formula; space group; case; experimental value; method; remark; result
LiZnGaS3; Cm; -; -; r²SCAN+rVV10; -; ΔH_f -1.09 eV atom⁻¹
LaSbS3; R3c; -; -; HSEsol; -; ΔH_f -1.32 eV atom⁻¹
PbSb; Cmcm; -; -; r²SCAN+rVV10; -; ΔH_f 0.07 eV atom⁻¹
Ni4Ga3Ge4; R3m; -; -; r2SCAN; -; ΔH_f -0.24 eV atom⁻¹
hcp copper; -; (0001) facet; Cu (Fm-3m): mean surface energy 1.67 J/m²; r2SCAN; -; surface formation energy 1.57 J/m²
BaSr2Nb6F20; P21/m; -; -; r2SCAN; -; "crystallographic density D_x 4.48 g cm⁻³; ΔE vs. competing phases 59 meV per atom; cohesive energy per atom 5.43 eV atom⁻¹"
RbGaS2; C2/c; Zn_Ga; -; r²SCAN+rVV10; -; RT width of the acceptor PL band 0.52 eV
Li3AcAs2; P-3m1; (01-13) facet; -; r2SCAN; -; surface formation energy 0.68 J/m²
Ti7V2TlSnC8; P3m1; -; -; r2SCAN; -; ΔH_f -0.77 eV atom⁻¹
HfAs2O5; Pbcn; -; -; r2SCAN; -; ΔH_f -2.15 eV atom⁻¹
RbNa2; Fd-3m; -; -; r2SCAN; -; total magnetic moment per atom 0.00 μB per atom
MnAl7Nb8O31F; P1; -; -; r2SCAN; -; ΔH_f -3.03 eV atom⁻¹
GaTiO3F; P4/m; (120) facet; -; r2SCAN; -; surface formation energy 0.63 J/m²
Sb4As2Se3; C2/m; -; -; r²SCAN+rVV10; -; volume per atom 27.7 A^3/atom
Y5Ni8Rh4; I-4m2; -; -; PBEsol; -; "crystallographic density D_x 8.09 g cm⁻³; ΔE vs. competing phases 109 meV per atom; N(E_F) 0.93 per eV per atom"
Co6Zn2CN; P4/mmm; -; -; r2SCAN; -; volume per atom 10.3 A^3/atom
Ca3AlP3; P63/m; (0001) surface; -; r2SCAN; -; ionization energy 4.77 eV
TiTaFeCoAs2; Pmn21; (101) facet, NSP calculation; -; r2SCAN; may be polar; surface formation energy 2.19 J/m²
ScTc4Ge2; Pnnm; -; -; PBEsol; -; volume per atom 15.5 A^3/atom
Ba5Ag6C32; P2/m; -; -; r²SCAN+rVV10; -; bulk modulus K 90 GPa
Zr6Ge2Si9P; P-1; -; -; r2SCAN; -; ΔH_f -0.66 eV atom⁻¹
LiSiSe2; P-1; -; -; HSE06; -; "theoretical minimum direct band gap 2.94 eV; theoretical band gap including spin-orbit coupling 2.77 eV"
SrBiSe2; R-3m; -; -; r²SCAN+rVV10; -; volume per atom 29.5 A^3/atom
HfSnO4; Pmmm; -; -; r²SCAN for the defects, against the other code's G0W0 band edges; -; n-type pinning energy below the G0W0 conduction band minimum -1.17 eV